## gas-phase dissociation SiCl4(NHMe2) → SiCl4 + HNMe2
r2SCAN-D4//ωB97X-D3(BJ) results
remark: not checked against measurements
ΔE_diss(0 K): 0.16 eV

## silicon-rich hydrogenated amorphous silicon nitride (SiN:H) with 13% H (modelled as Si52N56H16), reaction Si-H + HF → Si-F + H2 of one molecule with one Si-H bond, at one 1.47 Å bond picked as typical, with the attacked Si bonded to 1 H and 3 N, and the leaving H to 1 Si
r2SCAN+rVV10 results
remark: not checked against measurements; the glass is a bond-switching model
energy of the pre-reaction complex relative to the gas-phase molecule and the bare glass: 0.15 eV

## aluminium nitride, substitutional germanium impurity at the nitrogen site, charge +2, spin 3/2, about C3v symmetry, nucleus: N with 4 Al at 1.86 to 1.90 Å, 2.96 Å from the atom with the most spin, mean of 3 alike
PBEsol on HSE06 geometries results
isotropic ¹⁴N hfcc: 4.92 MHz
nitrogen-14 anisotropic hyperfine parameter (A∥ − a)/2: 1.76 MHz
quadrupolar coupling constant C_Q for nitrogen-14: -0.26 MHz
N↑ − N↓ in the atom's Voronoi cell: 0.106 electrons

## interstitial H in amorphous In-Ga-Zn oxide (In:Ga:Zn = 5:1:6), 162-atom sample no. 4, Fermi level at the conduction band minimum, against ½H2
HSE06 (relaxed in HSE06) results
remark: a learned potential made the glass; not checked against measurements
defect formation energy at the lowest-energy site, q = +1: -0.95 eV
formation energy at the energetically preferred site for net charge -1, taking only the hydride form for the -1 state: 0.99 eV
minimum formation energy across sites in the -1 charge state (O–H configuration with two electrons trapped nearby): 0.40 eV

## amorphous Al2O3 surface with an OH density of 7.2 nm⁻², reaction O-H* + AlMe2(OiPr) → O-AlMe(OiPr)* + CH4 (AlMe2(OiPr) = isopropoxodimethylaluminium) at a full inhibitor layer of aniline (bound by aniline + OH* → C6H6N* + H2O; 4.5 per nm²), 1.11 nm² cell, gas at 10 Pa
transition-state theory on ωB97M-V//r2SCAN+rVV10 results
remark: not checked against measurements; one patch of a glass that a learned potential made; the slab has a lower form; with estimated vibrations
log10 of the net rate per site in s⁻¹ at 150 °C, for this reaction in the absence of competing ones: -11.7
log10 of the net rate per site in s⁻¹ at 250 °C, for this reaction in the absence of competing ones: -10.4
log10 of the net rate per site in s⁻¹ at 350 °C, for this reaction in the absence of competing ones: -9.6

## gas-phase dissociative electron attachment e⁻ + GaMe2(iPr) → GaMe(iPr)⁻ + CH3
B2GP-PLYP-D3(BJ)//ωB97X-D3(BJ) results
remark: not checked against measurements
thermochemical threshold E_th(0 K): 2.14 eV

## cubic elemental silicon (Fd-3m, No. 227), As on Si's site at the Frank partial of interstitial type, Burgers vector 1/3⟨111⟩, line along ⟨110⟩, fault plane (111), core structure: 5/7 ring, with every atom fourfold, one defect per 15.4 Å of line
r2SCAN results
remark: this method missed its lab check
segregation energy to the dislocation with E_F at VBM + 0.16 eV, sign chosen so that positive means attraction: 0.32 eV
segregation energy to the dislocation with E_F at VBM + 0.42 eV, sign chosen so that positive means attraction: 0.32 eV

## polar o-phase (Pca21) Hf0.5Zr0.5O2 (101) film with 8 layers of metal ions and vacuum on both sides, polar axis c, Hf and Zr in alternate planes, in-plane lattice relaxed, with areas as cut, with 1 × (OH⁻ added on the positive face and H⁺ added on the negative face) per 37 Å² cell
r2SCAN+rVV10 results
remark: not checked against measurements; sensitive to the arrangement of H; the k-mesh can miss a band edge
bulk-based EA of the positively polarized surface: 1.71 eV
bulk-referenced electron affinity (negative polarization face): 1.76 eV

## α-cristobalite SiO2(101) surface with 4.9 single silanol groups per nm², band of the rock of CH3 bonded to O (4 modes per cell) at the reacting site after the step O-H* + SiPh(OMe)3 → O-SiPh(OMe)2* + MeOH, 1.6 nm² cell
rev-vdW-DF2 results
remark: such values missed their lab check in r2SCAN+rVV10; the product may have lower forms
intensity-weighted mean harmonic frequency: 1156 cm⁻¹

## amorphous InGaZnO4, O atom (neighbours Ga at 1.85 Å (which has 4 O), In at 2.12 Å (5 O), In at 2.15 Å (5 O); 3.63 Å from the defect) at an O vacancy holding two H (charge 0; as two H on metals; the missing O was bonded to 3 In and 1 Ga; nearest metals Ga at 1.7 Å, In at 2.1 Å, In at 2.3 Å, In at 2.6 Å and Zn at 3.4 Å)
HSE06 ΔSCF on r2SCAN geometries results
remark: not checked against measurements; a learned potential made the glass
O 1s chemical shift in binding energy, referenced to the average of all O sites in the defect-free film: -0.12 eV

## IrO2⁻ formation by electron attachment to gas-phase IrO2H with loss of a neutral hydrogen atom
B2GP-PLYP-D3(BJ)//ωB97X-D3(BJ) results
remark: not checked against measurements
thermochemical threshold E_th(0 K): 0.04 eV

## gas-phase dissociation AlBr3(PMe3) → AlBr3 + PMe3
r2SCAN-D4//ωB97X-D3(BJ) results
remark: not checked against measurements
ΔE_diss(0 K): 1.65 eV